Calculated properties

| compound | space group | case | method | remark | result |
|---|---|---|---|---|---|
| Ba2Sr6Au | Fm-3m | - | HSE03 | - | calculated bandgap 0.00 eV |
| Co2AgCu | I4/mmm | (100) surface, 8.9 Å thin film | DFT-HSE06 | doubtful | average DOS within approximately ±0.2 eV of the Fermi level 0.159 states/eV per atom; DOS spin polarization near E_F 2.15 % |
| ThPbI2Br4 | Cc | - | MS1 | doubtful: it includes the strain energy of another functional's geometry | E_f -1.37 eV/atom |
| MgCd3S2Se2 | Cm | - | DFT-r2SCAN | - | calculated bandgap 1.42 eV |
| MoSi7C8 | I-4m2 | B on the Si site (B_Si) (site 1 of 2), 1/14 substitution | r2SCAN+D3(BJ)-ATM | - | substitution energy 1.04 eV |
| Y5Ir4Ni | P4/mmm | (101) surface, 9.8 Å film | DFT-HSE06 | doubtful: it includes the strain energy of another functional's geometry | γ_surf 1.84 J/m^2 |
| C15 TiCo2 | - | Be on the Co site (Be_Co), 25% Be substitution | DFT-r2SCAN | - | average DOS within approximately ±0.4 eV of the Fermi level 0.942 states/eV per atom |
| RhPt3In | Cmcm | - | DFT-PBEsol | - | bulk modulus B 237 GPa |